Computed values

| compound | case | theory | remark | ¹⁷O C_Q [MHz] |
|---|---|---|---|---|
| InGaZnO4 (amorphous) | O atom (bonded to 2 In, 1 Ga and 1 Zn at 1.86 to 2.20 Å), defect-free, quenched sample 7 | HSE06 on r²SCAN geometries | such values missed their lab check; a learned potential made the glass | -3.12 |